monoclinic Ni₆Co₂Ti₃Sc (space group Cm) by HSE (remark: doubtful: a missing or small moment may come from starting with too little spin, or none) => DOS within ~0.4 eV of EF 0.618 states/eV per atom
orthorhombic Pd₂Pt₂MoCr (space group Pmm2) by MS1 => DOS within ~0.4 eV of EF 0.757 states/eV per atom
Ti4NbAl5 (space group Cm), neutral Nb interstitial, 30-atom cell by r2SCAN+D3(BJ)-ATM (remark: doubtful: a label or description may not fit the structure that was computed) => DOS within ~0.4 eV of EF 0.689 states/eV per atom
Ta6RhNi (space group Pm-3) by MS-B86bl => DOS within ~0.4 eV of EF 0.735 states/eV per atom
orthorhombic Ir₃Rh (space group Fmmm) by GGA-PBEsol => DOS within ~0.4 eV of EF 1.015 states/eV per atom, arithmetic mean of the Voigt and Reuss shear moduli 231.4 GPa, VRH-averaged elastic modulus E 573.8 GPa, VRH Poisson's ratio 0.239, polycrystalline longitudinal elastic wave velocity vl 5.769 km/s, transverse wave speed cT in a polycrystalline solid 3.376 km/s
MAX-phase GaTa₂C, Zr dopant on a Ta site, 1 in 16 by r²SCAN => DOS within ~0.4 eV of EF 0.335 states/eV per atom
B2 AlCo, Mn dopant on an Al site, 1 in 16 by r²SCAN => DOS within ~0.4 eV of EF 0.370 states/eV per atom, spin polarisation in the vicinity of the Fermi level 48.18 %, net spin magnetic moment per cell 6.373 μ_B, largest on-site spin moment 3.462 μ_B
trigonal Ta₂Ba₃NaO₉ (space group P3̄m1) by vdW-DF-cx => DOS within ~0.4 eV of EF 0.629 states/eV per atom
rhombohedral RuV₈Nb₃ (space group R3m), Ta dopant on a Nb site (next to 3 Nb, 1 Ru and 12 V), 11.1% Ta by HSE => DOS within ~0.4 eV of EF 0.472 states/eV per atom
monoclinic NbHf₄S₁₀ (space group C2/m), Sb dopant on a S site (site 3 of 5), 1 in 30 by HSE03 (remark: doubtful: the cells may differ in a second way, such as a distortion that only some of them made, so their differences needn't come from the stated change) => DOS within ~0.4 eV of EF 0.072 states/eV per atom
trigonal ZnCu₈La₃ (space group P3m1), neutral La vacancy (next to 12 Cu and 4 La), 36-atom cell by HISS => DOS within ~0.4 eV of EF 0.407 states/eV per atom
tetragonal AlScGe (space group P4/nmm), neutral antisite Al on the Ge sublattice, 24-atom cell by HSE => DOS within ~0.4 eV of EF 0.398 states/eV per atom
tetragonal AuCo₂Te₄ (space group I4₁/amd), Mn dopant on a Co site, 1 in 8 by r²SCAN => DOS within ~0.4 eV of EF 0.344 states/eV per atom, spin polarisation in the vicinity of the Fermi level 8.15 %, net spin magnetic moment per cell 2.847 μ_B, largest on-site spin moment 3.616 μ_B
TaMo2C2 (space group C2/m) by BLYP => DOS within ~0.4 eV of EF 0.515 states/eV per atom
tetragonal GaZn₂Ir₄Mg (space group P4/mmm), Pb dopant on a Ga site, 1 in 4 by HSE => DOS within ~0.4 eV of EF 0.259 states/eV per atom
orthorhombic Zn₂AgY₅ (space group Fmmm), La dopant on an Y site (15-fold site), 1 in 20 by r²SCAN => DOS within ~0.4 eV of EF 1.061 states/eV per atom